{"compound": "Ba9BiAs2O3", "space_group": "P-3m1, No. 164", "method": "DFT-PBEsol", "remark": "doubtful: the cell and its end members may not have kept one structure", "ΔH_mix relative to Ba3BiO (Pm-3m) and Ba3AsO (Pm-3m) [meV/atom]": 3.713}